Cd1 Cs2 F6 Na1 [Fm-3m] | SevenNet-0 (machine-learned potential) (remark: without LO-TO splitting) | top zone-centre optical mode 344 cm⁻¹
O2 S1 Se1 Sn1 Sr2 [Cm], +1% (100) biaxial strain, out-of-plane dimension fixed | DFT (PBEsol) (remark: without LO-TO splitting) | top zone-centre optical mode 567 cm⁻¹
S2 Sn1 Te2 Zr1 [Cm] | rev-vdW-DF2 (remark: without LO-TO splitting) | top zone-centre optical mode 309 cm⁻¹
S2 Se1 Te2 Zn5 [C2/m] | r2SCAN meta-GGA (remark: without LO-TO splitting) | top zone-centre optical mode 260 cm⁻¹
Se3 Sr4 Te1 [R-3m], using the Ba<sub>4</sub>TeSe<sub>3</sub> cell parameters | r2SCAN meta-GGA (remark: without LO-TO splitting) | top zone-centre optical mode 156 cm⁻¹
SrCaO2 [R-3m] | vdW-DF-C09 (remark: without LO-TO splitting) | top zone-centre optical mode 460 cm⁻¹
Cd3 Pb2 S1 Te4 [R3m] | PET-OMAD-S (machine-learned potential) (remark: without LO-TO splitting) | top zone-centre optical mode 244 cm⁻¹
Hg1 Na2 Se4 Si1 [I-42m] | PET-OMat-S (machine-learned potential) (remark: without LO-TO splitting) | top zone-centre optical mode 383 cm⁻¹